{"compound": "2H-aluminium nitride", "system": "substitutional Au impurity at the Al site, charge -1, spin 1/2, about C3v symmetry, nucleus: Al with 4 N at 1.86 to 1.91 Å, 3.11 Å from the atom with the most spin, mean of 3 alike", "method": "PBEsol on HSE06 geometries", "remark": "the isotropic part lacks core polarization", "isotropic ²⁷Al hyperfine coupling a [MHz]": -9.59, "axial ²⁷Al hyperfine coupling b (A∥ = a + 2b) [MHz]": -0.44}
{"compound": "theta-aluminum(III) oxide", "system": "substitutional Si impurity at the Al site neighboring an O vacancy, charge 0, spin 1/2, on the Al site with 4 O at a mean 1.77 Å and the O site with 3 Al at a mean 1.79 Å, about C1 symmetry, nucleus: Al with 3 O at 1.81 to 1.87 Å and 1 Si at 2.45 Å, 2.99 Å from the atom with the most spin", "method": "DFT-HSE06", "remark": "the isotropic part lacks core polarization", "isotropic ²⁷Al hyperfine coupling a [MHz]": 46.5, "axial ²⁷Al hyperfine coupling b (A∥ = a + 2b) [MHz]": 17.8}